Computed values

compound	symmetry	system	theory	remark	result
zinc-blende GaAs	F-43m	Si on As's site next to a vacancy of As, net spin 0 μB at charge +2 and 1 μB at charge +1	DD-r2SCAN	one charge is never the lowest (negative U); such barriers missed their lab check, and real ones can be far lower	classical capture barrier from the configuration-coordinate curves (hole capture at charge +1) 0.01 eV; Marcus capture barrier (hole capture at charge +1) 0.00 eV
wurtzite ZnO	-	Cu–vacancy defect pair (Cu$_\text{Zn}$–V$_\text{O}$), total spin moment of 1 μB in the +2 charge state and 0 μB in the +1 charge state	DD-r2SCAN	from an extrapolated curve; such barriers missed their lab check, and real ones can be far lower	classical capture barrier from the configuration-coordinate curves (hole capture at charge +1) 0.44 eV
bixbyite In2O3	Ia-3	vacancy of In next to a vacancy of O, on the In site with 6 O neighbours at a mean 2.19 Å, net spin 2 μB at charge +3 and 1 μB at charge +2	DD-r2SCAN	the same atoms are lower as another defect; the host also self-traps holes; such barriers missed their lab check, and real ones can be far lower	classical capture barrier from the configuration-coordinate curves (hole capture at charge +2) 0.01 eV; Marcus capture barrier (hole capture at charge +2) 0.01 eV
wurtzite GaN	P63mc	Cd on Ga's site next to a vacancy of Ga, net spin 2 μB at charge 0 and 3 μB at charge -1, in a metastable form at charge 0	DD-r2SCAN	the same atoms are lower as another defect; may be a broken-symmetry spin state; the spin is unsure; the carrier's state changes on the way, so the curve is extrapolated; the carrier changes its orbital on the way; from an extrapolated curve; such barriers missed their lab check, and real ones can be far lower	classical capture barrier from the configuration-coordinate curves (electron capture at charge 0) 1.97 eV
diamond cubic Si	Fd$\bar{3}$m, cubic	N–S defect pair (N$_\text{Si}$–S$_\text{Si}$), total spin moment of 0 μB in the +1 charge state and 1 μB in the 0 charge state	HISS	depends on the cell's size; such barriers missed their lab check, and real ones can be far lower	classical capture barrier from the configuration-coordinate curves (electron capture at charge +1) 0.04 eV; Marcus capture barrier (electron capture at charge +1) 0.03 eV
baddeleyite (ZrO$_2$)	-	Sr substitutional on Zr (Sr$_\text{Zr}$), N↑ − N↓ equivalent to 0 μB at q = 0 and 1 μB at q = -1, higher-lying local minimum at q = -1	DD-r2SCAN	one charge is never the lowest (negative U); the carrier changes its orbital on the way; one vibration describes it poorly; from an extrapolated curve; such barriers missed their lab check, and real ones can be far lower	classical capture barrier from the configuration-coordinate curves (electron capture at charge 0) 0.02 eV; Marcus capture barrier (electron capture at charge 0) 0.03 eV
tetragonal rutile SnO$_2$	-	N substitutional on O (N$_\text{O}$), N↑ − N↓ equivalent to 1 μB at q = +4 and 2 μB at q = +3, higher-lying local minimum at q = +3	r2SCAN meta-GGA	it has rearranged away from the named sites; the same atoms are lower as another defect; one charge is never the lowest (negative U); from an extrapolated curve; such barriers missed their lab check, and real ones can be far lower	classical capture barrier from the configuration-coordinate curves (electron capture at charge +4) 0.01 eV; Marcus capture barrier (electron capture at charge +4) 0.00 eV; Marcus capture barrier (hole capture at charge +3) 0.27 eV
low quartz (SiO$_2$)	-	Mg–vacancy defect pair (Mg$_\text{Si}$–V$_\text{O}$), total spin moment of 1 μB in the +1 charge state and 0 μB in the 0 charge state	HSE06 hybrid DFT	the carrier moves to other atoms on the way, and a lower barrier may exist; such barriers missed their lab check, and real ones can be far lower	classical capture barrier from the configuration-coordinate curves (hole capture at charge 0) 0.11 eV; Marcus capture barrier (hole capture at charge 0) 0.01 eV
beta-Si$_3$N$_4$	P6$_3$/m, hexagonal	O–O defect pair (O$_\text{i}$–O$_\text{i}$), total spin moment of 1 μB in the -1 charge state and 0 μB in the -2 charge state	HISS	from an extrapolated curve; such barriers missed their lab check, and real ones can be far lower	classical capture barrier from the configuration-coordinate curves (hole capture at charge -2) 0.49 eV
anatase TiO$_2$	I4$_1$/amd, tetragonal	Ti monovacancy (V$_\text{Ti}$), total spin moment of 1 μB in the -3 charge state and 0 μB in the -4 charge state	DD-r2SCAN	one charge is never the lowest (negative U); the host also self-traps holes; from an extrapolated curve; such barriers missed their lab check, and real ones can be far lower	classical capture barrier from the configuration-coordinate curves (hole capture at charge -4) 0.00 eV; Marcus capture barrier (hole capture at charge -4) 0.00 eV
θ-Al2O3	C2/m	vacancy of Al, on the Al site with 4 O neighbours at a mean 1.77 Å, net spin 3 μB at charge 0 and 2 μB at charge -1	HISS	the spin is unsure; from an extrapolated curve; such barriers missed their lab check, and real ones can be far lower	classical capture barrier from the configuration-coordinate curves (hole capture at charge -1) 0.01 eV
zinc-blende CdTe	F$\bar{4}$3m, cubic	Ta substitutional on Cd (Ta$_\text{Cd}$), total spin moment of 0 μB in the +3 charge state and 1 μB in the +2 charge state	HSE06 hybrid DFT	from an extrapolated curve; such barriers missed their lab check, and real ones can be far lower	classical capture barrier from the configuration-coordinate curves (electron capture at charge +3) 0.80 eV
tetragonal TiSrO$_3$	I4/mcm, tetragonal	Tc substitutional on Ti (Tc$_\text{Ti}$), total spin moment of 2 μB in the +1 charge state and 3 μB in the 0 charge state	DD-r2SCAN	the carrier changes its orbital on the way; depends on the cell's size; may include a distortion of the host itself; such barriers missed their lab check, and real ones can be far lower	classical capture barrier from the configuration-coordinate curves (electron capture at charge +1) 0.30 eV; Marcus capture barrier (electron capture at charge +1) 0.30 eV; Marcus capture barrier (hole capture at charge 0) 0.15 eV
ordered Hf$_{0.5}$Zr$_{0.5}$O$_2$	Pc, monoclinic	S substitutional on O (S$_\text{O}$), O site, 2 Hf + 1 Zr neighbours at a mean 2.11 Å, net moment 1 μB at charge +1 and 0 μB at charge 0	HSE06 hybrid DFT	one charge is never the lowest (negative U); the host also self-traps holes; such barriers missed their lab check, and real ones can be far lower	classical capture barrier from the configuration-coordinate curves (hole capture at charge 0) 0.13 eV; Marcus capture barrier (hole capture at charge 0) 0.08 eV
diamond-cubic Ge	Fd$\bar{3}$m, cubic	substitutional Pd (Pd$_\text{Ge}$), total spin moment of 1 μB in the -1 charge state and 0 μB in the -2 charge state	r2SCAN meta-GGA	the spin is unsure; one charge would lose its carrier to a band; such barriers missed their lab check, and real ones can be far lower	classical capture barrier from the configuration-coordinate curves (electron capture at charge -1) 0.11 eV; Marcus capture barrier (electron capture at charge -1) 0.10 eV; Marcus capture barrier (hole capture at charge -2) 1.12 eV
zinc-blende InP	F-43m	Pd on In's site, net spin 2 μB at charge +1 and 3 μB at charge 0	r2SCAN meta-GGA	the same atoms are lower as another defect; the spin is unsure; such barriers missed their lab check, and real ones can be far lower	classical capture barrier from the configuration-coordinate curves (electron capture at charge +1) 1.37 eV; Marcus capture barrier (hole capture at charge 0) 0.00 eV
m-HfO$_2$	-	W–vacancy defect pair (W$_\text{Hf}$–V$_\text{Hf}$), total spin moment of 1 μB in the -1 charge state and 0 μB in the -2 charge state	DD-r2SCAN	one charge is never the lowest (negative U); such barriers missed their lab check, and real ones can be far lower	classical capture barrier from the configuration-coordinate curves (electron capture at charge -1) 1.63 eV; Marcus capture barrier (electron capture at charge -1) 1.39 eV
hexagonal La$_2$O$_3$	P$\bar{3}$m1, trigonal	Sc substitutional on La (Sc$_\text{La}$), total spin moment of 1 μB in the +1 charge state and 0 μB in the 0 charge state	HISS	the host also self-traps holes; such barriers missed their lab check, and real ones can be far lower	classical capture barrier from the configuration-coordinate curves (hole capture at charge 0) 0.00 eV; Marcus capture barrier (hole capture at charge 0) 0.00 eV
cubic BN	F$\bar{4}$3m, cubic	vanadium substitutional on B, total spin moment of 0 μB in the +2 charge state and 1 μB in the +1 charge state	DD-r2SCAN	such barriers missed their lab check, and real ones can be far lower	classical capture barrier from the configuration-coordinate curves (hole capture at charge +1) 0.00 eV; Marcus capture barrier (hole capture at charge +1) 0.00 eV
zinc-blende GaSb	F-43m	vacancy of Ga, net spin 2 μB at charge -1 and 1 μB at charge -2	HSE06 hybrid DFT	the spin is unsure; from an extrapolated curve; such barriers missed their lab check, and real ones can be far lower	classical capture barrier from the configuration-coordinate curves (electron capture at charge -1) 0.43 eV; classical capture barrier from the configuration-coordinate curves (hole capture at charge -2) 0.35 eV
cubic Cu$_2$O	Pn$\bar{3}$m, cubic	Cl substitutional on O (Cl$_\text{O}$), total spin moment of 0 μB in the +1 charge state and 1 μB in the 0 charge state	r2SCAN meta-GGA	it has rearranged away from the named sites; one charge is never the lowest (negative U); one vibration describes it poorly; one charge would lose its carrier to a band; such barriers missed their lab check, and real ones can be far lower	classical capture barrier from the configuration-coordinate curves (hole capture at charge 0) 0.07 eV
cubic MgO	Fm$\bar{3}$m, cubic	Os substitutional on Mg (Os$_\text{Mg}$), total spin moment of 1 μB in the +1 charge state and 0 μB in the 0 charge state	r2SCAN meta-GGA	the carrier changes its orbital on the way; such barriers missed their lab check, and real ones can be far lower	classical capture barrier from the configuration-coordinate curves (electron capture at charge +1) 0.64 eV; Marcus capture barrier (electron capture at charge +1) 0.65 eV; Marcus capture barrier (hole capture at charge 0) 0.61 eV
β-Ga2O3	C2/m	Os on Ga's site, on the Ga site with 6 O neighbours at a mean 2.00 Å, net spin 2 μB at charge +1 and 1 μB at charge 0	r2SCAN meta-GGA	such barriers missed their lab check, and real ones can be far lower	classical capture barrier from the configuration-coordinate curves (electron capture at charge +1) 0.05 eV; Marcus capture barrier (electron capture at charge +1) 0.05 eV
4H-SiC	P6$_3$mc, hexagonal	Ru in an interstitial position (Ru$_\text{i}$), total spin moment of 0 μB in the +2 charge state and 1 μB in the +1 charge state	HISS	from an extrapolated curve; such barriers missed their lab check, and real ones can be far lower	classical capture barrier from the configuration-coordinate curves (electron capture at charge +2) 0.77 eV
zircon (ZrSiO$_4$)	-	Si monovacancy (V$_\text{Si}$), total spin moment of 2 μB in the 0 charge state and 1 μB in the -1 charge state	HISS	the same atoms are lower as another defect; from an extrapolated curve; such barriers missed their lab check, and real ones can be far lower	classical capture barrier from the configuration-coordinate curves (electron capture at charge 0) 1.30 eV; classical capture barrier from the configuration-coordinate curves (hole capture at charge -1) 0.42 eV
zinc-blende SiGe	F-43m	Ir on Si's site, an ordered alloy, net spin 0 μB at charge +1 and 1 μB at charge 0	HISS	from an extrapolated curve; such barriers missed their lab check, and real ones can be far lower	classical capture barrier from the configuration-coordinate curves (electron capture at charge +1) 0.67 eV; classical capture barrier from the configuration-coordinate curves (hole capture at charge 0) 0.63 eV
rutile GeO$_2$	-	Ru substitutional on Ge (Ru$_\text{Ge}$), total spin moment of 2 μB in the 0 charge state and 1 μB in the -1 charge state	HSE06 hybrid DFT	such barriers missed their lab check, and real ones can be far lower	classical capture barrier from the configuration-coordinate curves (electron capture at charge 0) 0.01 eV; Marcus capture barrier (electron capture at charge 0) 0.01 eV; classical capture barrier from the configuration-coordinate curves (hole capture at charge -1) 1.59 eV; Marcus capture barrier (hole capture at charge -1) 1.58 eV